PET-MAD-S 1.6 (machine-learned potential) predicts that Al2In3PSb4 in R3m has a lowest Γ-point phonon frequency excluding acoustic modes (imaginary reported as negative) of 26.80 cm^-1.
HSE06 predicts that CuV5 in P2/m has a calculated VBM–CBM gap of 0.00 eV.
PET-OMat-S (machine-learned potential) gives Bi2Fe in I4/mcm (remark: without LO-TO splitting) a highest Γ-point phonon frequency of 111 cm^-1.
HSE06 predicts that a neutral Hf vacancy (site 1 of 2) in Hf3Zr2C4N in R-3m (30-atom cell, from the pure elements) (remark: doubtful: it includes the strain energy of another functional's geometry) has a defect formation energy of 9.89 eV.
PBEsol predicts that a (100)-oriented surface of Ce2PbPd2 in P4/mbm (7.8 Å film) has an average DOS within approximately ±0.2 eV of the Fermi level of 4.457 states/eV per atom.
PET-MAD-S 1.6 (machine-learned potential) predicts that a neutral He interstitial in As6LaY5 in C2/m (36-atom cell, from the pure elements) has a defect formation energy of 1.53 eV.
PBEsol predicts that the neutral P vacancy (site 2 of 4) in ordered Hf0.25Zr0.75P in P3m1 (32-atom cell, from the pure elements) has a defect formation energy of 3.88 eV.
PBEsol+SOC predicts that a substitutional Er impurity at the Cr site in C40 chromium disilicide in P6_222 (1 in 9) (remark: doubtful) has a net spin magnetic moment per cell of 2.163 μ_B, a largest local spin magnetic moment μ_spin of 2.438 μ_B and a max. abs. orbital moment on a single atom of 2.846 μ_B.
r2SCAN gives a (101)-oriented surface of B2Co2Gd in I4/mmm (9.9 Å film) (remark: doubtful) a net magnetization of 1.40 Bohr magnetons per atom.
PBEsol gives Cd substituting for In in Y2Sc3InN6 in P4mm (1 in 4) (remark: doubtful) an energy of substitution of 1.13 eV.
PBEsol gives ScTa2Ga4 in I4/mmm a formation energy from the elements of -0.40 eV atom⁻¹.
EAM (force field) predicts that Au3Co2Fe2Ni5 in Cm has a G_VRH of 41.84 GPa, an E_VRH of 114.3 GPa, a frequency of the highest optical mode at Γ in the computed cell of 249.2 cm^-1, a formation energy referenced to the Amm2 phases of FeCoNi4 and FeCoAu4 of -5.360 meV atom⁻¹, a Voigt-Reuss-Hill Poisson ratio ν_VRH of 0.366 and an isotropic aggregate V_P of 4.012 km/s.